Formula & Symmetry & Functional & Vibrational contribution to the free energy at 50 K [meV per atom] & Vibrational contribution to the free energy at 100 K [meV per atom] & Vibrational contribution to the free energy at 200 K [meV per atom] & Vibrational contribution to the free energy at 298 K [meV per atom] & Vibrational contribution to the free energy at 600 K [meV per atom] & Vibrational contribution to the free energy at 1000 K [meV per atom] \\
\hline
beta-MgSO4 & - & DFT-r2SCAN & 97 & 96 & 89 & 76 & 7 & -135 \\
Ba3V2O18P4 & P-1, triclinic & DFT-r2SCAN & 85 & 83 & 73 & 56 & -27 & -190 \\